Calculated properties

CH$_3$Cl in No. 36 | HSE06+D3 | maximum first-shell Cl–neighbour separation r$_{max}$ 1.774 angstrom
Sc$_2$Co$_4$BCSi$_2$ in No. 38 | r²SCAN | lattice constant a 5.066 angstrom | b 5.062 angstrom | c-axis length 8.827 angstrom | ρ$_{calc}$ 5.937 g cm⁻³ | avg. NN distance r$_{NN}$ 2.183 angstrom
Sc2TeSe3 in P-4m2 | vdW-DF-cx | density of states N(E) averaged over approximately E$_F$ ± 0.2 eV 0.227 states/eV per atom
BaTiAs$_2$O$_8$ in No. 12 | HSE06 | lattice constant a 8.471 angstrom | b 5.441 angstrom | c-axis length 7.842 angstrom | ρ$_{calc}$ 4.263 g cm⁻³ | avg. NN distance r$_{NN}$ 1.790 angstrom | conventional-cell β 93.64 degrees